formula & space group & system & functional & remark & result \\
\hline
SnSSe & P63mc & (0001)-plane biaxial strain: -0.8% & PBE+D3(BJ) & doubtful & ε_∞ (isotropic average) 10.15 \\
K2SnO3 (potassium stannate) & Pnma & (100)-plane biaxial strain: +4.5% & MACE-MPA-0 (machine-learned potential) & - & elastic strain energy 18.73 meV atom⁻¹; direction-averaged in-plane stress σ_ip (positive for tension) 3.222 GPa \\